Simulation summary

Q: What does rev-vdW-DF2 give for the band of the O-H stretch of OH bonded to Si (one mode per cell) at the reacting site before the step O-SiMe3* + GaMe3 → O-GaMe2* + SiMe4 (earlier: SiMe3(NMe2) binds at O-H and loses NMe2 as HNMe2) on α-cristobalite SiO2(101) slab bearing 4.9 single silanols (≡Si-OH) per square nanometer of surface (1.6 nm² surface cell) (remark: not checked against measurements)?
A: The IR intensity per cell from the dynamic dipole normal to the surface is 29 km/mol.

Task: estimate the PBEsol at r2SCAN's lattice result for a Si–Te defect pair (Si(Al)–Te(As)) in B3 aluminum arsenide (charge 0, C3v symmetry, local vibrational mode: the highest of 3, 2-fold degenerate, in a phonon gap) (remark: its lab check passed, but had no case like this).
Answer: harmonic mode frequency ω (64-site supercell, Brillouin zone sampled at one point) 320 cm^-1

Task: estimate the r2SCAN molecular dynamics result for the recoil ejection of AlF2 from the surface of fluorinated α-Al2O3(0001), with 15.3 bridging F per nm², then modified (O replaced by 2 F: 1.5 per nm²) (single 11.42 eV recoil event, entire AlF2 fragment knocked perpendicularly away from the surface, initially held by 3 Al–F bonds with its Al atom 1.10 Å lower than the highest atom, lateral cell area 1.37 nm², 0 K).
Answer: spin magnetic moment within the atom-centered spheres of the AlF2 at 9.11 fs into the trajectory 0.00 μB, spin magnetic moment within the atom-centered spheres of the AlF2 at 19.09 fs into the trajectory 0.00 μB, spin magnetic moment within the atom-centered spheres of the AlF2 at 30.23 fs into the trajectory 0.00 μB, spin magnetic moment within the atom-centered spheres of the AlF2 at 43.05 fs into the trajectory 0.00 μB, spin magnetic moment within the atom-centered spheres of the AlF2 at 57.64 fs into the trajectory 0.00 μB and spin magnetic moment within the atom-centered spheres of the AlF2 at 76.83 fs into the trajectory 0.00 μB

Task: estimate the LC-ωPBE-D3(BJ)/SMD//B3LYP-D4 result for Si–N bond cleavage in water of the SiON model cluster Si(OSiH3)2(NH2)–NHSiH3 by HF with added HCl (1 M pre-complexed etchant, +3 explicit H2O, associative route) (remark: this method missed its lab check; probably overstates the barrier, as another protonated group would leave first; another path, with a much lower barrier, may be taken instead; ωB97M-V's Si-N barriers are far below those from measured etch rates).
Answer: largest free energy barrier at 25 °C measured from the reactants or any preceding minimum 38.5 kJ/mol and per-bond log10 TST rate (rate in s⁻¹) for 1 M preassociated etchant at T = 25 °C 6.0

Q: What does ωB97M-V//ωB97X-D3(BJ) give for gaseous PH2(NiPr2) (name: (diisopropylamino)phosphine) (remark: the ion is at best metastable)?
A: The cation relaxation energy (E_relaxed − E_neutral geometry) is -0.68 eV.

Task: estimate the r2SCAN result for an O-vacancy defect near the HfO2(100) (orthorhombic)/Al2O3 (amorphous) interface (within a-Al2O3, 5.1 Å beyond interface 2, first shell of 3 Al) (remark: one site in one model; shallow levels aren't counted; a lower structure may be missing).
Answer: lowest-energy charge state with the Fermi level at the valence-band maximum of orthorhombic HfO2 2 e and stable charge state (E_F at CBM of orthorhombic HfO2) 0.00 e

Q: What does harmonic transition-state theory on rev-vdW-DF2 give for the reaction AlH3(N(CH3)3)* → AlH3* + N(CH3)3* on Al-terminated Al3Ti(110) precovered with 17.9 Ti per nm² (supercell area of 1.4 nm²) (remark: this method missed its lab check on clean surfaces' barriers; the program warned about an electronic state; an adsorbed state may be short-lived; it may split as it lands; the surface itself rearranges; may be too fast, as any rise to the separated fragments isn't counted; further bonds break past the saddle)?
A: The log10 of the rate constant of the forward reaction in s⁻¹ at 200 °C is 5.5, the log10 of the rate constant of the forward reaction in s⁻¹ at 300 °C is 7.0 and the log10 of the rate constant of the forward reaction in s⁻¹ at 400 °C is 8.1.

Q: What does ωB97M-V//ωB97X-D3(BJ) give for gaseous Ag(MeCp) (name: (methylcyclopentadienyl)silver) (remark: not checked against measurements)?
A: The adiabatic ionization energy is 6.79 eV.

Q: What does optB88-vdW//rev-vdW-DF2 give for the reaction Co(tmeda)Cl2* → Co(CH3N(CH3)CH2CHN(CH3)CH3)Cl2* + H* on Si-terminated CoSi2(111) precovered with 8.1 H per nm² (1.49 nm² cell, tmeda: tetramethylethylenediamine) (remark: the same calculation in rev-vdW-DF2 missed its lab check on clean surfaces' barriers; an adsorbed state may be short-lived; it may split as it lands; the layer has a lower arrangement that the search missed; the barrier may be too low, as DFT didn't follow the whole path)?
A: The activation energy from the adsorbed reactant is 2.00 eV.

Q: What does optB88-vdW//rev-vdW-DF2 give for the reaction SiH3CH3* → CH3* + SiH3* on Si-terminated C54-TiSi2(111) precovered with 8.8 Si per nm² (1.36 nm² cell) (remark: the same calculation in rev-vdW-DF2 missed its lab check on clean surfaces' barriers; it binds differently on the clean surface)?
A: The transition-state destabilization relative to the clean surface, both energies referenced to the gas (positive = less stable) is 0.86 eV.

Task: estimate the r2SCAN molecular dynamics result for one impact of a neutral 25 eV Ar atom on fluorinated (-111) surface of monoclinic HfO2 with 18.3 fluorine atoms per square nanometer (impinging along the normal, lateral distances 1.88 Å to F raised 1.8 Å above the top and 1.18 Å to F raised 1.2 Å above the top, 0 K slab, depths referenced to the host's top atom (positive below, negative above)) (remark: the total energy wasn't well conserved; one trajectory, not a mean).
Answer: potential energy change at 1.2 fs -0.01 eV, potential energy change at 7.1 fs 0.11 eV, potential energy change at 13.1 fs 1.17 eV, potential energy change at 19.3 fs 5.51 eV, potential energy change at 22.1 fs 7.61 eV and potential energy change at 27 fs 8.05 eV

Q: What does r2SCAN+rVV10 on rescaled rev-vdW-DF2 geometries give for N diffusion into the Al-terminated γ-TiAl(110) surface (indices of the four-atom cell, the most weakly bound atom of an adsorbed layer of 4.4 N atoms/nm² (3 per cell), with the others left on the surface, from its most stable site on the surface to that up to 2.15 Å deep) (remark: not checked against measurements; the slab may have a lower magnetic state; the shallow and deep sites lie at nearly one depth)?
A: The overall activation energy (no ZPE) is 0.85 eV.

Task: estimate the r2SCAN+rVV10 result for a free-standing β-Ga2O3 (-201) slab (C2/m phase) with 6 cation layers (2 O added as peroxide to each face per 45 Å² cell, 2×1, Miller indices referred to a 12.2 × 3.0 × 5.8 Å cell) (remark: not checked against measurements).
Answer: distance between cation planes 1 and 2, counting inward from the surface (average of top and bottom faces) 2.056 Å, distance between cation planes 2 and 3, counting inward from the surface (average of top and bottom faces) 2.798 Å and distance between cation planes 3 and 4, counting inward from the surface (average of top and bottom faces) 1.862 Å

Task: estimate the r2SCAN+rVV10 result for the etch step (*F)(*NH)AlF2 → the surface without it + AlF3(g) (AlF3 leaving; once the site has reacted with 3 HF) on (10-10) face of AlN with no preadsorbed species (cell area 0.93 nm²) (remark: not checked against measurements; the initial surface has a lower form).
Answer: ΔE for the reaction giving separated products 2.93 eV

Q: What does LAK on r2SCAN geometries give for a Ga atom (bonded to 4 O; to 5 O without the defect; 2.43 Å from the defect) at an O vacancy (charge 0; the missing O was bonded to 2 Ga and 1 Zn; nearest metals Ga at 1.3 Å, Zn at 1.8 Å, Ga at 2.4 Å, Ga at 2.9 Å and Zn at 3.5 Å) in amorphous GaZnO_x (Ga/Zn = 5/1) (remark: such values missed their lab check; a learned potential made the glass; the sign means little, as η is near 1)?
A: The ⁷¹Ga quadrupole coupling constant (C_Q) is -16.6 MHz.

Task: estimate the rev-vdW-DF2 result for the reaction IrCl(CO)3* → IrCl(CO)2* + CO* on Si-terminated IrSi(011) (axes b < a < c) precovered with 7.6 Cl per nm² (supercell area of 1.57 nm²) (remark: this method missed its lab check on clean surfaces' barriers; the layer rearranges into a higher form than its reference, and a lower one may exist).
Answer: E_a,app (from the gas-phase reactant) -0.28 eV and transition-state destabilization relative to the clean surface, both energies referenced to the gas (positive = less stable) 2.64 eV